First-principles data

1. Ba2TiO3 in Immm: DFT-r2SCAN (remark: the magnetic order is undecided) magnetic moment per atom 0.00 μB per atom
2. Ca2 O6 W1 Zn1 in I4/m: DFT-HSE06 magnetic moment per atom 0.00 μB per atom
3. Cr1 F4 Rb2 in P2_1/c: r2SCAN+U (remark: the magnetic order is undecided) magnetic moment per atom 0.57 μB per atom
4. Al4 Cu3 O12 Y1 in P-1: DFT-r2SCAN (remark: the magnetic order is undecided) magnetic moment per atom 0.10 μB per atom
5. Eu1 Ge1 Rh1 in I4_1md: DFT-r2SCAN magnetic moment per atom 0.00 μB per atom
6. Bi8 Mn7 Ni2 in P-3m1: r2SCAN+rVV10 magnetic moment per atom 1.54 μB per atom
7. Ca2 Hg1 Pt2 in C2/c: DFT-r2SCAN magnetic moment per atom 0.00 μB per atom
8. Eu2 O7 Sr1 Ti2 in I4/mmm: DFT-PBE magnetic moment per atom 1.15 μB per atom
9. Ba2Eu(BO3)2 in C2/m: DFT-r2SCAN magnetic moment per atom 0.64 μB per atom
10. LuNi in I41/amd: DFT-r2SCAN magnetic moment per atom 0.00 μB per atom
11. α-lithium orthoborate: DFT-r2SCAN magnetic moment per atom 0.00 μB per atom
12. LaNiO3 in R-3c: r2SCAN+U magnetic moment per atom 0.20 μB per atom
13. half-Heusler HfIrSb: DFT-PBE magnetic moment per atom 0.00 μB per atom
14. CsTlTe2 in I-4m2: r2SCAN+rVV10 magnetic moment per atom 0.00 μB per atom
15. inverse perovskite Ba3GeO in Pnma: r2SCAN+rVV10 magnetic moment per atom 0.00 μB per atom
16. tin monoxide in P6_3cm: optB86b-vdW magnetic moment per atom 0.00 μB per atom
17. Cu2 Hf1 Te4 Tl2 in C222: r2SCAN+rVV10 magnetic moment per atom 0.00 μB per atom
18. O12 Os2 Sr4 Ti1 Zn1 in P-1: r2SCAN+U magnetic moment per atom 0.00 μB per atom
19. Sr4Ta2O9 in P-3m1: DFT-r2SCAN magnetic moment per atom 0.00 μB per atom
20. I3 Na1 V1 in R-3: DFT-r2SCAN magnetic moment per atom 0.60 μB per atom
21. Cu2 K1 Na1 O4 in Cmcm: r2SCAN+rVV10 magnetic moment per atom 0.00 μB per atom
22. Mo1 P2 Ti1 in P-6m2: r2SCAN+rVV10 magnetic moment per atom 0.00 μB per atom
23. NbI2Br3 in Pmmn: HSE06+D3 magnetic moment per atom 0.00 μB per atom
24. TlAsCl4 in P-1: r2SCAN+rVV10 magnetic moment per atom 0.00 μB per atom
25. Fe4 La3 O12 Y1 in Pm: r2SCAN+U magnetic moment per atom 0.00 μB per atom
26. Li2 Ra1 Si2 in I4/mmm: DFT-r2SCAN magnetic moment per atom 0.00 μB per atom
27. Ca2 Lu3 P4 in R-3m: r2SCAN+rVV10 magnetic moment per atom 0.00 μB per atom
28. perovskite potassium nickel trifluoride: DFT-PBE magnetic moment per atom 0.00 μB per atom
29. Li2MnCl4 in Imma: DFT-r2SCAN magnetic moment per atom 0.00 μB per atom
30. Rb1 S2 Y1 in P-6m2: DFT-HSE06 magnetic moment per atom 0.00 μB per atom
31. Br6 In2 Ti1 in Fm-3m: r2SCAN+rVV10 magnetic moment per atom 0.00 μB per atom
32. Fe1 I1 K2 O6 in Fm-3m: DFT-HSE06 magnetic moment per atom 0.00 μB per atom